DFT results

fluorinated (-111) facet of m-HfO2 carrying 18.3 F per square nanometre, ligand transfer F* + PCl3 → Cl* + PFCl2, which hands Cl to a top Hf atom (originally bonded to 5 F and 3 O), simulation cell with a 1.31 nm² cross-section parallel to the surface by RPBE//r²SCAN+rVV10 (remark: r2SCAN+rVV10 missed its lab check on barriers; a lower path may exist; other bonds change too; the product has a lower form; the starting site has a lower form; the surface is metastable, as it has a lower form) => E_a,overall (largest rise from any state to a later one, incl. desorption) 2.01 eV
HBr on α-cristobalite SiO2(101) with 4.9 NH2/nm², coverage 0.61 per nm², reacted: split into Br (unbound) and H (on N), 1 Br-H bond opened by r²SCAN+rVV10 (remark: not checked against measurements; the surface is metastable, as it has a lower form; other products may be lower) => reaction energy for chemisorption from the gas, with reaction at the surface (negative = exothermic) -0.97 eV
amorphous GaZnO_x (Ga/Zn = 1/2), O atom (bonded to 3 Zn; 2.89 Å from the defect) at interstitial H (charge -1; as H on metal; nearest metals Zn at 1.6 Å, Zn at 1.7 Å, Zn at 2.9 Å, Zn at 3.1 Å and Ga at 3.2 Å) by r²SCAN (remark: not checked against measurements; a learned potential made the glass; usually not the lowest form at this charge; without the cell's charged background, about 0.2 eV higher per unit of positive charge; with the core hole its sign may differ) => initial-state O 1s core-level binding energy shift relative to the O average in the defect-free film -0.81 eV, initial-state O 1s core-level binding energy shift relative to the same atom in the defect-free structure -0.22 eV
Al2Cu (I4/mcm, #140), O-S interstitial pair, θ-phase supercell with 96 lattice sites, O–S distance 2.84 Å, 2 shared host neighbours, 4 Al around O and 4 around S by PBEsol on rescaled r²SCAN geometries (remark: not checked against measurements; the lone S has another site of nearly the same energy; may not be converged with the k-mesh) => pair binding energy (positive when binding is favorable) 0.082 eV
dangling bond on an As atom back-bonded to one As, one Ga and one In, near the interface between Al2O3 and In0.5Ga0.5As(001) terminated by As, 1.4 Å into the In0.5Ga0.5As from interface 2, the lower As-terminated (001) face of In0.5Ga0.5As against Al2O3, total charge 0, reaction: among the atoms of As• + H2S, a step that forms As-S by RPBE (remark: one path at one site in one model; a more direct path may be much lower; the start was held apart, and is no minimum; a doubtful saddle; no saddle lies above both ends; not checked against measurements) => ΔE‡ (forward) 0.00 eV
amorphous phase of In-Ga-Zn-O with 1:3:6 cation stoichiometry, In atom (bonded to 6 O; 3.09 Å from the defect) at an O vacancy (charge +2; the missing O was bonded to 2 Ga and 1 Zn; nearest metals Ga at 1.8 Å, Zn at 1.9 Å, Ga at 2.7 Å, In at 3.1 Å and Zn at 3.1 Å) by HSE06 on r²SCAN geometries (remark: such values missed their lab check, which had only other elements; a learned potential made the glass) => QCC C_Q for In-115 357 MHz
a single Y adatom on bare GaN(10-10) by HSE06//r²SCAN+rVV10 (remark: the same calculation in r2SCAN+rVV10 missed its lab check on barriers; the adatom is metastable, as it's lower once it enters or rearranges the surface) => hopping diffusion barrier E_hop along the lowest-barrier direction 0.848 eV, hopping diffusion barrier along the second easiest direction 2.968 eV
uncovered (111) face of copper, reacted BI3 (split into BI (on Cu) and 2 × I (on Cu)), surface coverage 1.14 nm⁻² by r²SCAN on r²SCAN+rVV10 geometries (remark: other products may be lower) => work function Φ of the adsorbate/substrate system 4.68 eV
amorphous InGaO_x (In/Ga = 1/1), Ga atom (bonded to 5 O; to 4 O without the defect; 3.33 Å from the defect) at an O vacancy (charge +2; the missing O was bonded to 2 In and 1 Ga; nearest metals In at 2.3 Å, In at 2.4 Å, Ga at 3.3 Å, In at 3.4 Å and In at 3.6 Å) by r²SCAN (remark: such values missed their lab check; a learned potential made the glass) => ⁷¹Ga quadrupole coupling C_Q (eQV_zz/h) 28.8 MHz, EFG asymmetry parameter η 0.58
gas-phase protolysis Co(EtCp)2 + N2H4 → Co(NH2NH)(EtCp) + EtCpH, EtCpH: 1-ethylcyclopentadiene by ωB97X-D3(BJ) => ΔS‡ (298 K, 1 bar, doublet path, vs. separated reactants) -168.1 J/(mol K), ZPE contribution to ΔH‡ relative to the separated reactants on the doublet surface -3.9 kJ/mol
a Si dangling bond (backed by three O) near the interface of SiO2 on Si(001) (model 3), 3.6 Å into the amorphous SiO2 from interface 2, total charge 0, reaction: Si• + H2S → Si-SH + H by RPBE (remark: one path at one site in one model; no saddle lies above both ends; not checked against measurements) => ΔE‡ (forward) 0.27 eV, reverse reaction barrier 0.00 eV
fourth transition state in the aqueous cleavage of the B-N bond of B(NH2)2-NHB(NH2)2 (a cluster model of boron nitride) by H3PO4, 3 further explicit waters, etchant at 1 mol/L, associative path; at this point: B-N breaks by ωB97M-V/SMD//B3LYP-D4 => B-N WBO (bond to leaving group) 0.20, IAO atomic charge at the B centre 0.82 e, intrinsic atomic orbital (IAO) charge of the departing nitrogen -0.80 e
Mo(C6H6)2/Ru(0001), clean surface, intact molecule, surface coverage 0.99 nm^-2 by rev-vdW-DF2 (remark: the same calculation in r2SCAN+rVV10 missed its lab check; partly dissociated, with a bond stretched by over 18%; at best metastable, as a reacted form is lower in r2SCAN+rVV10) => E_slab+ads − E_slab − E_ads,free -3.31 eV
hydroxylated (-111) surface of monoclinic ZrO2 with 4.5 bridging OH per nm², recoil ejection of Zr from the surface, primary knock-on atom Zr, 2.05 Å deeper than the outermost atom, 6 Zr–O bonds to the slab, directed along the normal toward vacuum, 1.33 nm² cell, 0 K by r²SCAN molecular dynamics (remark: not checked against measurements; may be off, as the trajectory didn't conserve energy well; the free atom's calculated spin isn't the real one's) => outward E_kin of ZrO2 after escape (estimate for 23 eV recoil) 0.71 eV
the reaction IrF6(g) + Zn(C2H5)2(g) → Ir(s) + Zn(g) + 2 C2H2(g) + 6 HF(g) by r²SCAN+rVV10//rev-vdW-DF2 (remark: this method missed its lab check, putting depositions too far uphill) => electronic energy change of the reaction, ΔE 1.37 eV, reaction Gibbs energy at 200 °C with all gaseous species at partial pressures of 1 bar -3.60 eV, reaction Gibbs energy at 300 °C with all gaseous species at partial pressures of 1 bar -4.55 eV, reaction Gibbs energy at 400 °C with all gaseous species at partial pressures of 1 bar -5.52 eV
V_Si near the interface of HfO2/SiO2 on Si(001), site coordinated to 4 Si in the Si layer, 4.4 Å below its upper (001) interface with SiO2 (interface 1) by HSE06 (remark: one site in one model; a nearby site is lower; a lower state of another sort isn't counted; the defect moves or rebonds away from this site; a broken-symmetry spin state; this method missed its lab check) => spacing of the (q/q−1) and (q+1/q) charge transition levels, U_eff = ε(q/q−1) − ε(q+1/q), at q = -1 0.36 eV
β-ZrF4(-111), reaction Zr* + 4 F* + 4 HCOOH(g) → Zr vacancy + Zr(HCOO)4(g) + 4 HF(g) at a top Zr atom (originally bonded to 6 F), 1.80 nm² cell by r²SCAN+rVV10 (remark: this method missed its lab check on which materials etch) => overall energy of reaction per atom etched 3.48 eV
splitting of CHCN* into CH* + CN* on the mixed hafnium/nitrogen-terminated HfN(100) surface by optB88-vdW//rev-vdW-DF2 (remark: not checked against measurements) => reaction energy with each species adsorbed separately 1.33 eV
alpha-Al2O3, Cl–N complex (Cl_O–N_O), charge +1, spin 1/2, about C1 symmetry, nucleus: Cl with 4 Al at 2.15 to 2.32 Å, part of the defect, 2.61 Å from the atom with the most spin by DD-PBE0 on HSE06 geometries (remark: the isotropic part lacks core polarization) => isotropic hyperfine parameter A_iso of chlorine-35 36.5 MHz, axial part b of the chlorine-35 hyperfine interaction (where A∥ = a + 2b) 9.89 MHz
Si(111), with one OH on each top Si atom, ordered monolayer of the silanetriol C10H7F17O3Si (O-H* + R-Si(OH)3 → O-Si(OH)2R* + H2O, R = 1H,1H,2H,2H-perfluorodecyl) by optB88-vdW on rev-vdW-DF2 geometries (remark: this kind of calculation missed its lab check; the silanes aren't cross-linked) => packing density with the lowest energy per molecule among 2.23, 2.61 and 3.13 3.13 molecules/nm²
amorphous InZnO_x (In/Zn = 1/1), In atom (bonded to 6 O at 2.04 to 2.48 Å), quenched structure 7, no defects by LAK on r²SCAN geometries (remark: such values missed their lab check, which had only other elements; a learned potential made the glass) => QCC C_Q for In-115 -396 MHz
4H-SiC (P63mc), Ti on Si's site next to interstitial C, 4H polytype, charge -2, on the Si site with 4 C at 1.88 to 1.89 Å and the C site with 4 Si at 1.88 to 1.90 Å by r²SCAN (remark: such values missed their lab check) => initial-state ΔBE(C 1s) vs. defect-free crystal (single atom at r = 1.0 Å from defect center) -2.12 eV, initial-state ΔBE(C 1s) vs. defect-free crystal (single atom at r = 1.4 Å from defect center) -2.07 eV, initial-state ΔBE(C 1s) vs. defect-free crystal (single atom at r = 2.3 Å from defect center) -1.64 eV, initial-state ΔBE(C 1s) vs. defect-free crystal (single atom at r = 2.6 Å from defect center) -1.22 eV, initial-state ΔBE(C 1s) vs. defect-free crystal (single atom at r = 2.8 Å from defect center) -1.61 eV, initial-state ΔBE(C 1s) vs. defect-free crystal (single atom at r = 2.9 Å from defect center) -0.93 eV
m-ZrO2 (-111) slab in vacuum (P21/c, 6 cation layers), 2 H2O adsorbed per face, 2 Al for Zr and 1 O vacancy per 44 Å² cell, dopants in the second cation layer by r²SCAN on r²SCAN+rVV10 geometries (remark: not checked against measurements; sensitive to the arrangement of H) => change in the vacuum level difference across the slab relative to the undoped slab (surface closer to the dopants minus surface farther away) -0.33 eV
zinc-blende InP, vacancy-assisted diffusion of substitutional Ca on In sites, path: the lowest for long-range travel, charge -4 by r²SCAN (remark: the pair may not be bound; a rival form or path lies close; this method missed its lab check) => E_m(ΔV/V_0 = -1.5%, hydrostatic strain) 1.685 eV, E_m(ΔV/V_0 = +1.5%, hydrostatic strain) 1.743 eV, lowest migration barrier over all orientations under -2% biaxial strain in the (001) plane 1.554 eV, lowest migration barrier over all orientations under +2% biaxial strain in the (001) plane 1.632 eV, lowest migration barrier over all orientations with uniaxial stress along [110] giving -1% strain 1.643 eV, lowest migration barrier over all orientations with uniaxial stress along [110] giving +1% strain 1.699 eV
zircon-type HfSiO4, F–Si complex (F_O–Si_Hf), charge +1, atom: F with 1 Si at 1.65 Å and 1 Hf at 2.44 Å, part of the defect by r²SCAN ΔSCF (remark: such values missed their lab check, which had only other elements) => ΔE_B(F 1s) relative to F_O (q = +1) -0.90 eV, initial-state component of the F 1s XPS chemical shift, referenced to fluorine substituting for oxygen in the +1 charge state -0.92 eV, core-hole screening contribution to the F 1s binding-energy shift with respect to substitutional F_O with charge +1 0.02 eV
C (Fd-3m), As on C's site next to interstitial H, net spin 0 μB at charge +2 and 1 μB at charge +1 by HSE06 + one-dimensional multiphonon theory (remark: the pair isn't bound at some charges; the carrier changes its orbital on the way; one vibration describes it poorly; depends on where the coupling is taken; such values missed their lab check badly, and real capture can be far faster) => direct non-radiative multiphonon capture cross-section for holes at room temperature, defect initially in charge state +1 3.6e-20 cm², direct non-radiative multiphonon capture cross-section for holes at 150 K, defect initially in charge state +1 4.4e-21 cm², direct non-radiative multiphonon capture cross-section for holes at 450 K, defect initially in charge state +1 9.8e-20 cm², hole trapping coefficient at room temperature via direct multiphonon emission, trap charge state +1 prior to capture 5.4e-13 cm³/s, thermal activation energy of σ_p near 300 K, hole capture by the defect in charge state +1 0.07 eV
amorphous InGaO_x (In/Ga = 3/1), O atom (bonded to 3 In and 1 Ga; 3.27 Å from the defect) at an O vacancy (charge 0; the missing O was bonded to 4 In; nearest metals In at 1.7 Å, In at 2.2 Å, In at 2.4 Å, In at 2.8 Å and In at 3.3 Å) by LAK on r²SCAN geometries (remark: such values missed their lab check; a learned potential made the glass; it may ionize in a larger cell) => C_Q(¹⁷O) -3.50 MHz
V_As near the In0.5Ga0.5P/GaAs(001) interface, with the In0.5Ga0.5P pseudomorphic, in GaAs, 2.1 Å from interface 1, bonded to 4 Ga atoms by HISS (remark: one site in one model; the defect moves or rebonds away from this site; not converged with the cell's size; the same calculation in HSE06 missed its lab check) => (-1/-3) charge transition level above the VBM of GaAs 1.11 eV
wurtzite ZnO (P63mc, #186), Ag–Na complex (Ag_Zn–Na_Zn), charge -1, spin 1/2, about Cs symmetry, nucleus: O with 3 Zn at 1.94 to 1.95 Å and 1 Ag at 2.26 Å, 2.26 Å from the atom with the most spin, mean of 2 alike by HSE06 (remark: sensitive to the k-mesh) => Fermi contact hyperfine coupling a_iso of ¹⁷O -23.0 MHz, electron–nuclear dipolar coupling constant T for ¹⁷O (A∥ = A_iso + 2T) -14.5 MHz, spin density integrated over the atom's Voronoi cell 0.083 electrons, l = 0 projected spin population in the atom's PAW sphere 0.003 electrons, spin-up minus spin-down p occupation in the atom's PAW sphere 0.074 electrons
CCCHO(ads) → CHCC(ads) + O(ads) on the Rh(100) surface by r²SCAN+rVV10//rev-vdW-DF2 (remark: not checked against measurements) => reaction energy with each species adsorbed separately 0.46 eV
β-Ga2O3, Zr–H complex (Zr_Ga–H_i), 0 charge state, 6-fold coordinated Ga site, Cs symmetry by PBEsol at r²SCAN's lattice => ⟨d(H–Ga)⟩ (defect H, 2 neighbors, 80-site cell, 1 k-point) 1.847 Å
hydroxylated hexagonal La2O3(0001), with 10.0 OH per nm², surface O atom (bonded to H and 3 La; 0.3 Å below the adsorbate-free surface's top heavy atom) beside the adsorbed product of the step O-H* + TaCl5 → O-TaCl4* + HCl, coverage 0.83 per nm² by PBEsol ΔSCF on r²SCAN+rVV10 geometries (remark: its lab check passed, but had no case like this; one of several forms of this termination; the surface is metastable, as it has a lower form; the product may have lower forms; a little less sure, as it converged slowly) => binding energy E_b of the oxygen 1s level with respect to the vacuum level of the surface without adsorbates (calibrated to one measured line) 534.21 eV